Simulation summary

With r2SCAN+rVV10, we obtain for the etch step *Zr + *OH + HF(g) + H2O(g) → *Zr-F + H2O(g) + H2O(g) (HF turning OH into H2O, with H2O as the proton's relay) on hydroxylated monoclinic ZrO2(-111), with 2.3 terminal OH, 2.3 bridging OH and 2.3 H2O per nm² (1.33 nm² cell) a highest occupied level of the slab (before the step, relative to vacuum) of -6.65 eV, a lowest unoccupied level of the slab (before the step, relative to vacuum) of -2.17 eV, a highest occupied level of the slab (after the step, with any gaseous product gone, relative to vacuum) of -6.63 eV and a lowest unoccupied level of the slab (after the step, with any gaseous product gone, relative to vacuum) of -2.20 eV.
Calculations on the reaction (O)2Al(OiPr)* + H2O → (O)2Al(OH)* + iPrOH (co-reactant's ligand exchange; following O-H* + AlMe2(OiPr) → O-AlMe(OiPr)* + CH4 and then O-H* + O-AlMe(OiPr)* → (O)2Al(OiPr)* + CH4; the grafted Al is bonded to two O, one OH and one Si of the surface) on non-crystalline SiO₂ bearing 4.1 surface OH groups per nm² (calculated in a cell of 1.45 square nanometers) with r2SCAN+rVV10 (remark: one patch of a glass that a learned potential made) yield a highest occupied level of the slab (after the step, with any gaseous product gone, relative to vacuum) of -8.21 eV, a lowest unoccupied level of the slab (after the step, with any gaseous product gone, relative to vacuum) of -1.92 eV and a change in the cell's outward dipole (after the step, with any gaseous product gone, from the surface before the step) of -0.36 e Å.
With r2SCAN+rVV10, we obtain for the reaction O-H* + O-AlMe(OiPr)* → (O)2Al(OiPr)* + CH4 (later ligand exchange; following O-H* + AlMe2(OiPr) → O-AlMe(OiPr)* + CH4; the grafted Al is bonded to one O and one OH of the surface) on Si(100)-(2×1):OH,H (1 OH + 1 H per dimer, all OH on one side of the row) (calculated in a cell of 1.18 square nanometers) (remark: its k-points omit Γ, so the gap may be too wide) a highest occupied level of the slab (before the step, relative to vacuum) of -5.44 eV, a lowest unoccupied level of the slab (before the step, relative to vacuum) of -3.90 eV, a highest occupied level of the slab (after the step, with any gaseous product gone, relative to vacuum) of -4.83 eV and a lowest unoccupied level of the slab (after the step, with any gaseous product gone, relative to vacuum) of -3.30 eV.
Calculations on the etch step (*Si)3CH + H2O(g) → (*Si)2CH2 + *Si(OH) (H2O breaking the C-Si back bond) on (000-1)-oriented 4H-SiC in which every outermost carbon atom carries one hydrogen atom (computational cell spanning 0.98 nm² in the surface plane) with r2SCAN+rVV10 (remark: on the hexagonally stacked one of this polytype's two terraces) yield a highest occupied level of the slab (before the step, relative to vacuum) of -4.09 eV and a lowest unoccupied level of the slab (before the step, relative to vacuum) of -1.16 eV.
With r2SCAN+rVV10, we obtain for the etch step Br2(g) → Br (on a further Ge) + Br (on the site's own Ge), with the surface's Ge-Ge and Ge-Ge (the named bond) parted, and Ge-H formed (the first reaction of Br2 near the Ge-Ge back bond of (*Ge)3GeH) on Ge(111), with one H on each top Ge atom (1.25 nm² cell) (remark: its k-points omit Γ, so the gap may be too wide) a highest occupied level of the slab (before the step, relative to vacuum) of -4.69 eV and a lowest unoccupied level of the slab (before the step, relative to vacuum) of -3.21 eV.
Calculations on the reaction O-ZrCl3* + H2O → O-ZrCl2(OH)* + HCl (co-reactant's ligand exchange; following O-H* + ZrCl4 → O-ZrCl3* + HCl; the grafted Zr is bonded to one O and one OH of the surface) on non-crystalline HfO₂ bearing 6.7 surface OH groups per nm² (calculated in a cell of 1.19 square nanometers) with r2SCAN+rVV10 (remark: one patch of a glass that a learned potential made) yield a highest occupied level of the slab (before the step, relative to vacuum) of -6.94 eV, a lowest unoccupied level of the slab (before the step, relative to vacuum) of -2.98 eV, a highest occupied level of the slab (after the step, with any gaseous product gone, relative to vacuum) of -6.11 eV and a lowest unoccupied level of the slab (after the step, with any gaseous product gone, relative to vacuum) of -1.83 eV.
Calculations on the reaction O-H* + Cu(hfac)(vtms) → O-Cu(vtms)* + Hhfac (first ligand exchange; vtms = vinyltrimethylsilane) on hydroxylated α-Al2O3(0001), with 15.3 bridging OH per nm² (1.37 nm² cell) with r2SCAN+rVV10 yield a highest occupied level of the slab (before the step, relative to vacuum) of -5.57 eV, a lowest unoccupied level of the slab (before the step, relative to vacuum) of -0.61 eV, a highest occupied level of the slab (after the step, with any gaseous product gone, relative to vacuum) of -4.91 eV and a lowest unoccupied level of the slab (after the step, with any gaseous product gone, relative to vacuum) of -1.22 eV.
With r2SCAN+rVV10, we obtain for the etch step *Zn + *OH + HI(g) → *Zn-I + H2O(g) (HI turning OH into H2O) on hydroxylated wurtzite ZnO(10-10), with 3.0 terminal OH, 3.0 bridging OH and 3.0 H2O per nm² (computational cell spanning 1.34 nm² in the surface plane) a highest occupied level of the slab (before the step, relative to vacuum) of -5.85 eV, a lowest unoccupied level of the slab (before the step, relative to vacuum) of -4.08 eV, a highest occupied level of the slab (after the step, with any gaseous product gone, relative to vacuum) of -6.21 eV and a lowest unoccupied level of the slab (after the step, with any gaseous product gone, relative to vacuum) of -4.42 eV.
With r2SCAN+rVV10, we obtain for the reaction N-SiH2(NEt2)* + NH3 + NH3 → N-SiH2(NH2)* + HNEt2 + NH3 (co-reactant's ligand exchange; following N-H* + SiH2(NEt2)2 → N-SiH2(NEt2)* + HNEt2; the grafted Si is bonded to one NH of the surface) on β-Si3N4(0001) with 6.0 NH2 and 6.0 NH per nm² (1.50 nm² cell) a highest occupied level of the slab (before the step, relative to vacuum) of -4.36 eV, a lowest unoccupied level of the slab (before the step, relative to vacuum) of -0.57 eV, a highest occupied level of the slab (after the step, with any gaseous product gone, relative to vacuum) of -4.47 eV and a lowest unoccupied level of the slab (after the step, with any gaseous product gone, relative to vacuum) of -0.60 eV.